Computed values

- BF3(a) → BF2(a) + F(a) on the Mo(111) facet: rev-vdW-DF2 (remark: not checked against measurements) reaction energy with each species adsorbed separately 0.18 eV